DFT (PBEsol) run on BiCuPd₁₄ in Amm2, neutral vacant Pd site (Va_Pd) (site 4 of 7), 32-atom host supercell finished: DOS within ~0.4 eV of E_F = 1.304 states/eV per atom
DFT (PBEsol) run on CuKTe in P6̄m2 finished: ΔE_f = -0.5 eV/atom
DD-PBE0 run on KLiNb₂O₆ in R3 finished: calculated bandgap = 4.3 eV
HSE12 run on AuBr₄Cs₅ in I4/mmm, (110) surface, d_slab = 14.4 Å finished: calculated direct band gap = 3.702 eV